Simulation summary

HSE06 run on interstitial O near the interface of amorphous Al2O3 on amorphous SiO2, 0.3 Å into the amorphous SiO2 from interface 2, bonded to 1 Al + 1 O + 1 Si at charge 0, bonded to 3 Al at charge -2 (remark: one site in one model; shallow levels aren't counted; its depth differs with its charge) finished: stable charge state q at E_F = E_V (amorphous Al2O3) = 0.00 e, charge state of lowest formation energy at the conduction band minimum of amorphous Al2O3 = -2 e